MnRbSb [#129], T = 300 K by r2SCAN+rVV10 => cutoff frequency for 50% of the phonon heat transport 43 cm^-1, cutoff frequency for 90% of the phonon heat transport 86 cm^-1
Ni5Ge3 [C2/c] by r2SCAN (remark: without LO-TO splitting) => highest Γ-point phonon frequency 315 cm^-1
AgSi2BO6 [C2/c], at 300 K by r2SCAN => phononic part of the thermal conductivity 4.1 W m⁻¹ K⁻¹, κL (isotopically pure) 4.1 W m⁻¹ K⁻¹, lattice thermal conductivity including grain-boundary scattering (100 nm grains) 3.8 W m⁻¹ K⁻¹, thermal diffusivity due to phonons 1.9 mm²/s, volumetric heat capacity at constant volume 2.15 MJ/(m³ K), anharmonic linewidth/frequency (heat-capacity-weighted, %) 3.1
LaCa3As3 [#198] by r2SCAN+rVV10 and r2SCAN => effective e33 along the optimum direction 0.29 C m⁻², highest longitudinal piezoelectric charge constant d 5.3 pC/N, maximum shear piezoelectric coefficient d 9.2 pC/N, magnitude of the hydrostatic piezoelectric strain constant 0.0 pC/N, largest longitudinal piezoelectric voltage constant 25.9 mV m/N, highest electromechanical coupling constant K² (thickness mode) 0.5 %